First-principles data

With r2SCAN+rVV10, we obtain for a film of C49 ZrSi2(010) on tetragonal Ca3BN3(110) (remark: this method failed a lab check: work of separation) a work of separation of 1.86 J/m².

Calculations on a film of cubic YMg(100) on tetragonal NbAs(001) with r2SCAN+rVV10 (remark: the work of separation and contact potential missed their lab checks) yield a work of separation of 2.44 J/m², a shortest distance across of 2.74 Å and a contact potential of -1.41 eV.